DFT results

With GGA-PBE, we obtain for MnCoSb<sub>2</sub>As<sub>2</sub> [Pm] a shortest center-to-vertex distance in the Co coordination polyhedron of 2.362 angstrom and a maximum first-shell bond length around cobalt of 2.578 angstrom.
Calculations on Na<sub>2</sub>CoAlO<sub>4</sub> [C2/m] with GGA-PBEsol yield a shortest center-to-vertex distance in the Co coordination polyhedron of 1.933 angstrom and a maximum first-shell bond length around cobalt of 1.957 angstrom.